DFT results

Ba₂SiP₄ (I-42d) by r2SCAN+rVV10, averaged at 300 K -> mean hole effective mass m_h* 0.93 m_e
GaGe₃Te (R-3m) by r2SCAN+D4, averaged at 300 K -> mean hole effective mass m_h* 0.30 m_e
LiCuThI₆ (R3) by r2SCAN+rVV10, averaged at 300 K -> mean hole effective mass m_h* 2.24 m_e
KRhO2 (R-3m) by r2SCAN, averaged at 300 K -> mean hole effective mass m_h* 8.02 m_e
NaSi₂N₃ (Cmc2₁) by a calculation of effective masses (r2SCAN on HSE06's structure, without spin-orbit coupling) -> mean hole effective mass m_h* 1.82 m_e, electron density-of-states effective mass 0.41 m_e, effective electron mass m_n* in the direction of lowest mass 0.40 m_e, electron effective mass in the heaviest direction 0.44 m_e, splitting between the lowest and next conduction bands at the conduction band minimum 0.77 eV, density of states effective mass of holes m_dh 3.38 m_e
tin selenide (SnSe) (C2/m) by r2SCAN, averaged at 300 K -> mean hole effective mass m_h* 0.30 m_e; vs measured: SnSe (orthorhombic, Pnma): hole mass 0.15 m_e (density-of-states)
Rb₂PdI₂Br₄ (I4/mmm) by r2SCAN+rVV10, averaged at 300 K -> mean hole effective mass m_h* 1.078 m_e
LiLa2FeO6 (R-3) by r2SCAN, averaged at 300 K -> mean hole effective mass m_h* 2.74 m_e
Sr₃SnSe₂S₂ (Fmm2) by a calculation of effective masses (r2SCAN on HSE06's structure, without spin-orbit coupling) -> mean hole effective mass m_h* 0.22 m_e, electron density-of-states effective mass 0.56 m_e, effective electron mass m_n* in the direction of lowest mass 0.15 m_e, electron effective mass in the heaviest direction 4.68 m_e, splitting between the lowest and next conduction bands at the conduction band minimum 0.29 eV, density of states effective mass of holes m_dh 0.67 m_e
double perovskite Ba₂LuNbO₆ by a calculation of effective masses (r2SCAN on HSE06's structure, without spin-orbit coupling) -> mean hole effective mass m_h* 1.91 m_e, electron density-of-states effective mass 5.15 m_e, effective electron mass m_n* in the direction of lowest mass 0.76 m_e, electron effective mass in the heaviest direction 0.76 m_e, splitting between the lowest and next conduction bands at the conduction band minimum 0.00 eV, density of states effective mass of holes m_dh 6.35 m_e
Li5CdO3 (P21/m) by a calculation of effective masses (r2SCAN on HSE06's structure, without spin-orbit coupling) -> mean hole effective mass m_h* 1.02 m_e, electron density-of-states effective mass 1.31 m_e, effective electron mass m_n* in the direction of lowest mass 0.56 m_e, splitting between the lowest and next conduction bands at the conduction band minimum 0.96 eV, density of states effective mass of holes m_dh 5.34 m_e, lowest hole effective mass in any crystal direction 0.35 m_e
SnAs₂S (P2₁/m) by r2SCAN+rVV10, averaged at 300 K -> mean hole effective mass m_h* 0.67 m_e
NaSrInO₃ (C2/m) by a calculation of effective masses (r2SCAN on HSE06's structure, without spin-orbit coupling) -> mean hole effective mass m_h* 2.35 m_e, electron density-of-states effective mass 0.33 m_e, effective electron mass m_n* in the direction of lowest mass 0.32 m_e, electron effective mass in the heaviest direction 0.35 m_e, splitting between the lowest and next conduction bands at the conduction band minimum 3.82 eV, density of states effective mass of holes m_dh 8.34 m_e
NaLiCdO₂ (P3m1) by r2SCAN, averaged at 300 K -> mean hole effective mass m_h* 3.08 m_e
zinc-blende manganese telluride by r2SCAN+rVV10, averaged at 300 K -> mean hole effective mass m_h* 3.76 m_e; vs measured: MnTe (hexagonal, P63/mmc): hole mass 0.3 m_e (single crystal, 6e+18 carriers per cm³, 100 K, p-type, from thermopower and resistivity)
MgZn₂TeO₆ (R3) by r2SCAN, averaged at 300 K -> mean hole effective mass m_h* 5.592 m_e
gallium oxide (Ga₂O₃) (P-3m1) by a calculation of effective masses (r2SCAN on HSE06's structure, without spin-orbit coupling) -> mean hole effective mass m_h* 2.43 m_e, electron density-of-states effective mass 0.34 m_e, effective electron mass m_n* in the direction of lowest mass 0.30 m_e, electron effective mass in the heaviest direction 0.47 m_e, splitting between the lowest and next conduction bands at the conduction band minimum 3.06 eV, density of states effective mass of holes m_dh 9.54 m_e; vs measured: Ga2O3 (β, C2/m): electron mass 0.284 m_e (single crystal, 300 K, isotropic, no detectable anisotropy, n-type, optical Hall effect)
CaCdSn₂O₆ (Imm2) by a calculation of effective masses (r2SCAN on HSE06's structure, without spin-orbit coupling) -> mean hole effective mass m_h* 2.75 m_e, electron density-of-states effective mass 0.27 m_e, effective electron mass m_n* in the direction of lowest mass 0.26 m_e, electron effective mass in the heaviest direction 0.30 m_e, splitting between the lowest and next conduction bands at the conduction band minimum 2.98 eV, density of states effective mass of holes m_dh 4.77 m_e
Pb₃Se₂Br₂ (R-3m) by r2SCAN, averaged at 300 K -> mean hole effective mass m_h* 0.48 m_e
KMnP (P4/nmm) by r2SCAN, averaged at 300 K -> mean hole effective mass m_h* 0.86 m_e
InCrHf₂Se₆ (R-3) by r2SCAN, averaged at 300 K -> mean hole effective mass m_h* 0.87 m_e
BaAg2S2 (I41/amd) by r2SCAN, averaged at 300 K -> mean hole effective mass m_h* 0.80 m_e
Mo₂CCl₂ (P-3m1) by r2SCAN+D4, averaged at 300 K -> mean hole effective mass m_h* 2.71 m_e
Tl₂Mn₂ThSe₅ (C2/m) by r2SCAN, averaged at 300 K -> mean hole effective mass m_h* 0.71 m_e
CaZrN2 (R-3m) by r2SCAN, averaged at 300 K -> mean hole effective mass m_h* 0.52 m_e
RbZn₄P₃ (P4/mmm) by a calculation of effective masses (r2SCAN on HSE06's structure, without spin-orbit coupling) -> mean hole effective mass m_h* 0.77 m_e, electron density-of-states effective mass 0.62 m_e, effective electron mass m_n* in the direction of lowest mass 0.17 m_e, electron effective mass in the heaviest direction 38.75 m_e, splitting between the lowest and next conduction bands at the conduction band minimum 1.27 eV, density of states effective mass of holes m_dh 2.73 m_e
sodium gallate (NaGaO₂) (I-42d) by r2SCAN, averaged at 300 K -> mean hole effective mass m_h* 1.90 m_e
NaBaBi (P-62m) by r2SCAN+rVV10, averaged at 300 K -> mean hole effective mass m_h* 0.31 m_e
LaCd₂SbO₆ (Pc) by r2SCAN, averaged at 300 K -> mean hole effective mass m_h* 4.35 m_e
AcAlO3 (Pm-3m) by a calculation of effective masses (r2SCAN on HSE06's structure, without spin-orbit coupling) -> mean hole effective mass m_h* 1.46 m_e, electron density-of-states effective mass 0.71 m_e, effective electron mass m_n* in the direction of lowest mass 0.45 m_e, electron effective mass in the heaviest direction 0.45 m_e, splitting between the lowest and next conduction bands at the conduction band minimum 0.00 eV, density of states effective mass of holes m_dh 6.66 m_e
β-GaSe (P63/mmc) by r2SCAN, averaged at 300 K -> mean hole effective mass m_h* 0.35 m_e; vs measured: hole mass 0.2 m_e (hexagonal, along c)
C2H (R-3m) by a calculation of effective masses (r2SCAN on HSE06+D3's structure, without spin-orbit coupling) -> mean hole effective mass m_h* 0.73 m_e, electron density-of-states effective mass 0.57 m_e, effective electron mass m_n* in the direction of lowest mass 0.16 m_e, electron effective mass in the heaviest direction 1.11 m_e, splitting between the lowest and next conduction bands at the conduction band minimum 4.20 eV, density of states effective mass of holes m_dh 3.31 m_e